DFT results

a-Si$_3$N$_4$ with 4.3 F/nm² and 4.3 NH/nm², Mo(CO)6 adsorbed, lateral cell area 1.16 nm², under 10 Pa of gas by transition-state theory on HSE06-D3(BJ)//r²SCAN+rVV10 (remark: not checked against measurements; one patch of a glass that a learned potential made; the slab has a lower form) → log10 θ$_{eq}$ of the intact molecule at 250 °C, neglecting reactions -7.0
bare (110) face of tungsten, MoCl5 adsorbed on a full inhibitor layer of pentanenitrile (bound by BuCN → C5H8N* + ½ H2; 2.7 per nm²), less one molecule per cell,, lateral cell area 1.48 nm², under 10 Pa of gas by transition-state theory on r²SCAN+rVV10 (remark: not checked against measurements; with estimated vibrations) → log10 θ$_{eq}$ of the intact molecule at 400 °C, neglecting reactions 0.0
bare TiN(100), tricarbonyl(2,3-dimethylbutadiene)ruthenium adsorbed on a full inhibitor layer of acetylacetone (enol) (bound by Hacac → C5H7O2* + ½ H2; 3.4 per nm²), less one molecule per cell,, 1.78 nm² cell, gas at 10 Pa by transition-state theory on optB88-vdW//r²SCAN+rVV10 (remark: not checked against measurements; its electronic state is in doubt; with estimated vibrations) → log10 θ$_{eq}$ of the intact molecule at 250 °C, neglecting reactions -9.6
methylated amorphous SiO2 (a model of SiOCH), with 2.8 Si-CH3 and 1.4 OH per nm², hexanethiol adsorbed, 1.45 nm² cell, gas at 10 Pa by transition-state theory on HSE06-D3(BJ)//r²SCAN+rVV10 (remark: not checked against measurements; one patch of a glass that a learned potential made; the slab may have a lower form) → log10 θ$_{eq}$ of the intact molecule at 250 °C, neglecting reactions -5.0
amorphous Ta$_2$O$_5$ with 4.7×10¹⁴ OH/cm², MoO2Cl2 adsorbed, lateral cell area 1.27 nm², under 10 Pa of gas by transition-state theory on r²SCAN+rVV10 (remark: not checked against measurements; includes a surface proton's move; one patch of a glass that a learned potential made; the slab has a lower form) → log10 θ$_{eq}$ of the intact molecule at 250 °C, neglecting reactions 0.0
bare (0001) face of ruthenium, RuO4 adsorbed on a full inhibitor layer of benzenethiol (bound by PhSH → C6H5* + S* + ½ H2; 1.9 per nm²), less one molecule per cell,, lateral cell area 1.57 nm², under 10 Pa of gas by transition-state theory on optB88-vdW//r²SCAN+rVV10 (remark: not checked against measurements; with estimated vibrations) → log10 θ$_{eq}$ of the intact molecule at 250 °C, neglecting reactions 0.0
GaN(0001) with every outermost Ga atom capped, 75% by OH and 25% by H$_2$O, aniline adsorbed, lateral cell area 1.05 nm², under 10 Pa of gas by transition-state theory on r²SCAN+rVV10 (remark: not checked against measurements; the polar slab has an unscreened field; the slab has a lower form) → log10 θ$_{eq}$ of the intact molecule at 250 °C, neglecting reactions -6.9
bare (111) face of copper, HfI4 adsorbed on a full inhibitor layer of butanethiol (bound by BuSH → C4H9S* + ½ H2; 6.1 per nm²), lateral cell area 1.48 nm², under 10 Pa of gas by transition-state theory on rev-vdW-DF2//r²SCAN+rVV10 (remark: not checked against measurements; with estimated vibrations) → log10 θ$_{eq}$ of the intact molecule at 250 °C, neglecting reactions -11.3
amorphous Al$_2$O$_3$ with 7.2×10¹⁴ OH/cm², isopropoxodimethylaluminium adsorbed on a full inhibitor layer of acetic acid (bound by AcOH + OH* → C2H3O2* + H2O; 5.4 per nm²), lateral cell area 1.11 nm², under 10 Pa of gas by transition-state theory on optB88-vdW//r²SCAN+rVV10 (remark: not checked against measurements; one patch of a glass that a learned potential made; the reference layer relaxed to a lower form; the slab has a lower form; with estimated vibrations) → log10 θ$_{eq}$ of the intact molecule at 250 °C, neglecting reactions -4.5
Si(110):H with one Si–H bond per top-layer atom, butanethiol adsorbed, lateral cell area 1.25 nm², under 10 Pa of gas by transition-state theory on optB88-vdW//r²SCAN+rVV10 (remark: not checked against measurements) → log10 θ$_{eq}$ of the intact molecule at 250 °C, neglecting reactions -8.1
amorphous HfO$_2$ with 6.7×10¹⁴ OH/cm², (cyclopentadienyl)tris(dimethylamido)hafnium adsorbed on a full inhibitor layer of acetic acid (bound by AcOH + OH* → C2H3O2* + H2O; 6.7 per nm²), less one molecule per cell,, lateral cell area 1.19 nm², under 10 Pa of gas by transition-state theory on ωB97M-V//r²SCAN+rVV10 (remark: not checked against measurements; a better pose may have been missed; one patch of a glass that a learned potential made; with estimated vibrations) → log10 θ$_{eq}$ of the intact molecule at 250 °C, neglecting reactions -7.5
2×1 reconstruction of the Si$_{0.5}$Ge$_{0.5}$ (100) surface terminated with one chlorine per dimerized atom, BCl3 adsorbed, lateral cell area 1.22 nm², under 10 Pa of gas by transition-state theory on r²SCAN+rVV10 (remark: not checked against measurements; one random arrangement of the alloy) → log10 θ$_{eq}$ of the intact molecule at 250 °C, neglecting reactions -9.5
amorphous TiO2 with 4.1 OH per nm², bis(cyclopentadienyl)ruthenium adsorbed, 1.46 nm² cell, gas at 10 Pa by transition-state theory on r²SCAN+rVV10 (remark: not checked against measurements; one patch of a glass that a learned potential made) → log10 θ$_{eq}$ of the intact molecule at 250 °C, neglecting reactions -3.2
bare (110) face of molybdenum, chlorotrimethylsilane adsorbed, lateral cell area 1.12 nm², under 10 Pa of gas by transition-state theory on optB88-vdW//r²SCAN+rVV10 (remark: not checked against measurements) → log10 θ$_{eq}$ of the intact molecule at 250 °C, neglecting reactions -4.9